Calculated properties

Ba2Br5 (space group Ibam), biaxial ε_∥ = -0.75%, (001) plane | rev-vdW-DF2 | density of states within about 0.4 eV of the Fermi level: 0.259 states/eV per atom | energy relative to the unstrained cell: 0.667 meV/atom | mean in-plane stress, positive in tension: -0.437 GPa
BaSrLa2Pt8 (space group Immm), on the lattice of BaSrLa2Au8 | DFT-HSE06 | density of states within about 0.4 eV of the Fermi level: 0.415 states/eV per atom
YNi2Si2 (space group I4/mmm) | LDA+U | density of states within about 0.4 eV of the Fermi level: 0.634 states/eV per atom
Lu2ZnIn (space group P4/mmm) | DFT-PBEsol | density of states within about 0.4 eV of the Fermi level: 0.611 states/eV per atom | highest zone-centre vibration of the computed cell: 156.9 cm⁻¹
FePd2Cu (space group Fmmm) | DFT-PBEsol | density of states within about 0.4 eV of the Fermi level: 0.580 states/eV per atom | spin polarisation near the Fermi level: -50.38 % | largest spin moment on one atom: 3.203 μB
ordered TaSnS3.5Se0.5 (space group P3m1), uniaxially strained by +0.75% along [11-20] | rVV10 | density of states within about 0.4 eV of the Fermi level: 0.353 states/eV per atom | energy relative to the unstrained cell: 0.454 meV/atom | uniaxial stress, positive in tension: 0.850 GPa
La6N4SO (space group C2/m) | DFT-r2SCAN | density of states within about 0.4 eV of the Fermi level: 0.255 states/eV per atom
Ta4V3 (space group P6/mmm) | DFT-PBEsol | density of states within about 0.4 eV of the Fermi level: 1.024 states/eV per atom | shear modulus (Hill average): 62.75 GPa | Young's modulus (Hill average): 170.9 GPa | elastic constant C11: 273.8 GPa | elastic constant C12: 174.9 GPa | elastic constant C13: 153.4 GPa
SrZn4Pd (space group P-6m2) | DFT-HSE06 | density of states within about 0.4 eV of the Fermi level: 0.413 states/eV per atom | highest zone-centre vibration of the computed cell: 191.0 cm⁻¹ | energy of mixing from SrZn5 and SrPd5 in the P6/mmm structure: -148.4 meV/atom
RuSn2 (space group I4/mcm) | HISS | density of states within about 0.4 eV of the Fermi level: 0.417 states/eV per atom
Ti4TaWAl6 (space group C2/m) | HSE12s+SOC | density of states within about 0.4 eV of the Fermi level: 0.505 states/eV per atom | energy of mixing from Ti2TaAl3 and Ti2WAl3 in the Cmmm structure: 7.411 meV/atom
MoWTi2Si2Ge6 (space group C2) | r2SCAN+SOC | density of states within about 0.4 eV of the Fermi level: 0.380 states/eV per atom
NiB (space group C2/m) | DFT (LDA) | density of states within about 0.4 eV of the Fermi level: 0.318 states/eV per atom
Ba4Cu3Au (space group P-6m2) | DFT-r2SCAN | density of states within about 0.4 eV of the Fermi level: 0.750 states/eV per atom | highest zone-centre vibration of the computed cell: 148.7 cm⁻¹ | energy of mixing from BaCu and BaAu in the P63/mmc structure: -18.29 meV/atom
Au6LiAgZn4 (space group I4/mmm) | DFT-HSE06 | density of states within about 0.4 eV of the Fermi level: 0.220 states/eV per atom
ordered Pd3Te0.5Se1.5 (space group R3) | DFT-r2SCAN | density of states within about 0.4 eV of the Fermi level: 0.376 states/eV per atom | highest zone-centre vibration of the computed cell: 209.7 cm⁻¹ | energy of mixing from Pd3Te2 and Pd3Se2 in the R32 structure: 1.846 meV/atom
Ti3MoCuNi (space group I4/mmm), biaxial ε_∥ = +2%, (110) plane | DFT-PBEsol | density of states within about 0.4 eV of the Fermi level: 1.117 states/eV per atom | energy relative to the unstrained cell: 6.264 meV/atom | mean in-plane stress, positive in tension: 3.514 GPa
Ni6Ga4AlSn (space group I4/mmm) | vdW-DF2 | density of states within about 0.4 eV of the Fermi level: 0.386 states/eV per atom
HfZrTiMnAl3 (space group P3m1) | DFT-HSE06 (remark: doubtful) | density of states within about 0.4 eV of the Fermi level: 0.335 states/eV per atom | spin polarisation near the Fermi level: 35.02 % | largest spin moment on one atom: 3.879 μB
Ba3Fe2PbO9 (space group P-3m1) | PBEsol+SOC (remark: not the ground state) | density of states within about 0.4 eV of the Fermi level: 0.290 states/eV per atom | largest spin moment on one atom: 2.884 μB | largest orbital moment on one atom, in size: 0.022 μB
Zr2VN3 (space group C2/m) | LDA+SOC | density of states within about 0.4 eV of the Fermi level: 0.594 states/eV per atom | largest spin moment on one atom: 0.318 μB | largest orbital moment on one atom, in size: 0.007 μB
Ti6ReMoNi4 (space group I4/mmm) | DFT-PBEsol | density of states within about 0.4 eV of the Fermi level: 1.032 states/eV per atom | highest zone-centre vibration of the computed cell: 306.8 cm⁻¹
Mg4Hg3O7 (space group I4/mmm) | DFT-r2SCAN | density of states within about 0.4 eV of the Fermi level: 0.075 states/eV per atom
HfZr5Rh4Cu2 (space group I4mm), +3% biaxial strain in the (110) plane | DFT-r2SCAN | density of states within about 0.4 eV of the Fermi level: 0.833 states/eV per atom | energy relative to the unstrained cell: 10.15 meV/atom | mean in-plane stress, positive in tension: 3.032 GPa